DFT results

We ran r2SCAN on C2CoN7Sr6 (No. 18) and found that its bulk modulus is 63 GPa.